Computed values

CaLaRu4P4 (Cmmm) by HSE06 -> compression modulus 106 GPa
AgGaP2S6 (C2) by PET-OMat-S+D3(BJ) (machine-learned potential) -> compression modulus 31 GPa
Hf1 Mg1 O6 Sc2 (R-3) by PET-OMAD-S (machine-learned potential) -> compression modulus 123 GPa
Co3 Ni1 Sc6 Zn2 (I4mm) by PBEsol -> compression modulus 106 GPa
Al2 In4 N3 Sb3 (P3m1) by MACE-MPA-0 (machine-learned potential) -> compression modulus 54 GPa
Pd1 Pt1 Si2 Ti1 Zr1 (I212121) by PBEsol -> compression modulus 163 GPa
CoAlF6 (R-3) by PBEsol -> compression modulus 33 GPa
Cu1 Nb2 Sb3 (P-4m2) by LDA -> compression modulus 144 GPa
Bi1 In1 O2 S1 (P4mm) by BEEF-vdW -> compression modulus 79 GPa
Cd5 S4 Se2 Sn1 (P-3m1) by SOGGA -> compression modulus 78 GPa
Cs2MoOF5 (I4mm) by PBEsol0 -> compression modulus 15 GPa
Ca2 Ga1 La1 N1 (P4/mmm) by HSE06 -> compression modulus 56 GPa
ordered MgS0.2Se0.8 (Immm) by PET-OMAD-S (machine-learned potential) -> compression modulus 65 GPa
CsK2P (Fm-3m) by PET-MAD-S 1.6 (machine-learned potential) -> compression modulus 19 GPa
Ta2 V1 W3 (P4/mmm) by PET-MAD-S 1.6 (machine-learned potential) -> compression modulus 200 GPa
Cu1 O1 (P42/mmc) by PET-OMAD-S (machine-learned potential) -> compression modulus 150 GPa